{"compound": "thermal ALD of Ni on Ni(111) from Ni(iPr-dad)2, then (CH3)3CNH2", "system": "doses: 10 Pa for 2 s then 100 Pa for 10 s, with 5 s purges, iPr-dad: 1,4-diisopropyl-1,4-diazabutadiene", "method": "a mean-field microkinetic model on r2SCAN+rVV10//rev-vdW-DF2 (worse than guessing on published processes)", "remark": "this model missed its lab check; the model has no sink for the precursor's carbon, so any that stays limits growth; no growth of Ni, with solid C favoured; that may be false, as this functional puts deposition too far uphill", "net number of Ni atoms deposited per unit area per cycle at 100 °C [atoms/nm²]": 0.00, "net number of Ni atoms deposited per unit area per cycle at 200 °C [atoms/nm²]": 0.00, "net number of Ni atoms deposited per unit area per cycle at 300 °C [atoms/nm²]": 0.00, "net number of Ni atoms deposited per unit area per cycle at 400 °C [atoms/nm²]": 0.00}